DFT results

## amorphous HfO2 surface bearing 6.7 OH groups per nm², Hf(NO3)4 adsorbed on a full inhibitor layer of acetylacetone (enol) (bound by Hacac + OH* → C5H7O2* + H2O; 3.3 per nm²), less one molecule per cell,, lateral cell area: 1.19 nm²
r2SCAN+rVV10 results
remark: one patch of a glass that a learned potential made
d(O_ads–H_surf), shortest: 2.17 Å
elevation of the precursor's Hf above the highest non-hydrogen atom of the undisturbed layer: 1.5 Å
adsorbate net charge from Bader analysis: -0.05 e